Calculated properties

r²SCAN+rVV10 gives the reaction AsH3 → AsH2* + H* on amorphous Al$_2$O$_3$ with 7.2 OH/nm² (supercell area of 1.11 nm²) (remark: one patch of a glass that a learned potential made; the slab has a lower form) a q$_B$(reacting O, TS) from Bader charge analysis of -1.44 e, a q$_B$(reacting Al, TS) from Bader charge analysis of 2.56 e, a q$_B$(reacting As, TS) from Bader charge analysis of 1.00 e and a q$_B$(reacting H, TS) from Bader charge analysis of -0.58 e.
r²SCAN+rVV10 gives the reaction O-H* + MoO2Cl2 → O-MoO2Cl* + HCl at a full inhibitor layer of pyridine (bound by pyridine → pyridine*; 2.1 per nm²), less one molecule per cell, on amorphous SiO$_2$ with 4.1 OH/nm² (supercell area of 1.45 nm²) (remark: one patch of a glass that a learned potential made; the slab has a lower form) a q$_B$(reacting O, TS) from Bader charge analysis of -1.42 e, a q$_B$(reacting H, TS) from Bader charge analysis of 0.51 e, a q$_B$(reacting Mo, TS) from Bader charge analysis of 2.59 e and a q$_B$(reacting Cl, TS) from Bader charge analysis of -0.56 e.
r²SCAN+rVV10 predicts that the reaction O-H* + MoO2Cl2 → O-MoO2Cl* + HCl at a full inhibitor layer of butylphosphonic acid (bound by BuPO3H2 + OH* → PC4H10O3* + H2O; 3.3 per nm²), less one molecule per cell, on amorphous HfO$_2$ with 6.7 OH/nm² (supercell area of 1.19 nm²) (remark: one patch of a glass that a learned potential made) has a q$_B$(reacting O, TS) from Bader charge analysis of -1.24 e, a q$_B$(reacting H, TS) from Bader charge analysis of 0.43 e, a q$_B$(reacting Mo, TS) from Bader charge analysis of 2.62 e and a q$_B$(reacting Cl, TS) from Bader charge analysis of -0.49 e.